Calculated properties

## strontium lead selenide (SrPbSe₂) [P4/mmm], (110)-oriented surface, film 12.3 angstroms in thickness
DFT-LDA results
electron affinity: 3.3 eV